Calculated properties

r2SCAN ΔSCF run on amorphous-phase Ga2O3, random atom, defect-free (remark: not checked against measurements; a learned potential made the glass) finished: core-level O 1s binding-energy shift (relative to its element's mean in the defect-free film, mean over 32 sites) = -0.02 eV, core-level O 1s binding-energy shift (relative to its element's mean in the defect-free film, lowest of 32 sites) = -1.10 eV, core-level O 1s binding-energy shift (relative to its element's mean in the defect-free film, highest of 32 sites) = 0.55 eV, scatter (1σ) of the core-level O 1s binding-energy shift (over 32 sites) = 0.41 eV, core-level O 1s binding-energy shift (relative to its element's mean in the defect-free film, mean over the 28 sites where it's bonded to 3 Ga) = -0.02 eV, core-level O 1s binding-energy shift (relative to its element's mean in the defect-free film, mean over the 4 sites where it's bonded to 4 Ga) = -0.02 eV
PBEsol ΔSCF on r2SCAN geometries run on B4 zinc monoxide, complex formed by a lithium substitutional on zinc and the hydrogen interstitial, charge 0, atom: O with 1 H at 0.97 Å and 3 Zn at 2.04 Å, 1.0 Å from the defect (remark: such values missed their lab check) finished: core-level O 1s binding-energy shift (relative to the perfect crystal) = 1.82 eV
HSE06 ΔSCF on r2SCAN geometries run on a-In–Ga–Zn–O with cation ratio In:Ga:Zn = 4:2:3, O atom (neighbours Ga at 1.84 Å (which has 3 O), Zn at 1.90 Å (4 O), In at 2.08 Å (5 O); 2.02 Å from the defect) at an O vacancy holding one H (charge +1; as H on metal; the missing O was bonded to 2 In and 2 Ga; nearest metals Ga at 1.8 Å, Ga at 2.1 Å, In at 2.5 Å, In at 2.5 Å and Zn at 3.2 Å) (remark: not checked against measurements; a learned potential made the glass; without the cell's charged background, about 0.2 eV higher per unit of positive charge) finished: core-level O 1s binding-energy shift (relative to its element's mean in the defect-free film) = 0.33 eV
HSE06 ΔSCF run on bilayer model 2 of a-SiO2 on top of a-InGaZnO4, O atom (bonded to 1 Zn at 1.89 Å, 1 Mg at 1.98 Å and 1 In at 2.05 Å; bonded to the added Mg; 2.1 Å into the amorphous InGaZnO4 from the interface) at Mg on Ga's site with added H (charge 0; 4.3 Å into the amorphous InGaZnO4 from the interface) in a stack (remark: atoms' shifts narrowly missed their lab check; one small model of the interface) finished: core-level O 1s binding-energy shift (relative to the mean line inside the amorphous InGaZnO4 without the defect) = -0.80 eV
HSE06 ΔSCF on r2SCAN+rVV10 geometries run on bare AlN(10-10), O atom (in ClMoO2; bonded to Mo) of the adsorbed product of the step MoO2Cl2 → MoO2Cl* + Cl*, coverage 1.08 per nm² (remark: not checked against measurements; the product may have lower forms) finished: core-level O 1s binding-energy shift (relative to O bonded to Mo in gaseous MoO2Cl2) = -2.79 eV
LAK ΔSCF on r2SCAN geometries run on a-In–Ga–Zn–O with cation ratio In:Ga:Zn = 3:1:2, O atom (neighbours Ga at 1.87 Å (which has 5 O), Zn at 1.97 Å (4 O), In at 2.07 Å (6 O), Zn at 2.32 Å (4 O); 3.83 Å from the defect) at interstitial H (charge -1; as H on metal; nearest metals Zn at 1.7 Å, Zn at 1.7 Å, In at 3.0 Å, In at 3.2 Å and Ga at 3.3 Å) (remark: not checked against measurements; a learned potential made the glass; the structure isn't a minimum in HSE06; usually not the lowest form at this charge; includes a lasting rearrangement of the glass; without the cell's charged background, about 0.2 eV higher per unit of positive charge) finished: core-level O 1s binding-energy shift (relative to its element's mean in the defect-free film) = 0.06 eV
r2SCAN ΔSCF run on cassiterite (tin(IV) oxide), tantalum substitutional on tin, charge +1, atom: O with 1 Ta at 2.00 Å and 2 Sn at 2.11 to 2.12 Å, 2.0 Å from the defect (remark: such values missed their lab check) finished: core-level O 1s binding-energy shift (relative to the perfect crystal) = 0.54 eV, initial-state part of the O 1s shift (relative to the perfect crystal) = 0.66 eV, final-state (screening) part of the O 1s shift (relative to the perfect crystal) = -0.12 eV
PBEsol ΔSCF on HSE06 geometries run on Si(001) with an overlayer of SiO2 (model 2), O atom (bonded to 2 Si at 1.59 to 1.77 Å with an angle of 157°; 3.6 Å from the defect's centre; 1.9 Å into the amorphous SiO2 from the interface) at an O dangling bond (backed by one Si) (charge -1; 2.6 Å into the amorphous SiO2 from the interface) in a stack (remark: atoms' shifts narrowly missed their lab check; one small model of the interface) finished: core-level O 1s binding-energy shift (relative to the mean line inside the amorphous SiO2 without the defect) = -2.18 eV, initial-state part of the O 1s shift (relative to the mean line inside the amorphous SiO2 without the defect) = -1.60 eV, final-state (screening) part of the O 1s shift (relative to the mean line inside the amorphous SiO2 without the defect) = -0.58 eV
r2SCAN ΔSCF run on low-density non-crystalline InGaZnO4 (mass density 5.24 g/cm³), O atom (neighbours Ga at 1.83 Å (which has 4 O), Zn at 2.03 Å (4 O), In at 2.10 Å (5 O)), defect-free, quenched sample 1 (remark: not checked against measurements; a learned potential made the glass) finished: core-level O 1s binding-energy shift (relative to its element's mean in the defect-free film) = -0.08 eV
r2SCAN ΔSCF run on a-In–Ga–Zn–O with cation ratio In:Ga:Zn = 1:2:1, O atom (neighbours Ga at 1.89 Å (which has 4 O), Zn at 1.97 Å (4 O), Zn at 2.06 Å (4 O), In at 2.15 Å (5 O)), defect-free, quenched sample 2 (remark: not checked against measurements; a learned potential made the glass) finished: core-level O 1s binding-energy shift (relative to its element's mean in the defect-free film) = 0.63 eV
r2SCAN ΔSCF on HSE06 geometries run on amorphous HfO2 on amorphous Al2O3, O atom (bonded to 1 Al at 1.88 Å and 2 Hf at 2.05 to 2.16 Å; 2.8 Å from the defect's centre; 1.7 Å into the amorphous HfO2 from the interface) at an O vacancy (charge +2; 3.1 Å into the amorphous HfO2 from the interface) in a stack (remark: atoms' shifts narrowly missed their lab check; one small model of the interface) finished: core-level O 1s binding-energy shift (relative to the mean line inside the amorphous HfO2 without the defect) = 1.32 eV
LAK ΔSCF on r2SCAN geometries run on amorphous In-Ga mixed oxide with a molar In-to-Ga ratio of 3:1, O atom (neighbours Ga at 1.81 Å (which has 4 O), In at 2.12 Å (5 O), In at 2.16 Å (5 O); 3.39 Å from the defect) at an O vacancy (charge 0; the missing O was bonded to 4 In; nearest metals In at 1.9 Å, In at 2.1 Å, In at 2.3 Å, In at 3.0 Å and Ga at 3.2 Å) (remark: not checked against measurements; a learned potential made the glass; it may ionize in a larger cell) finished: core-level O 1s binding-energy shift (relative to its element's mean in the defect-free film) = -0.31 eV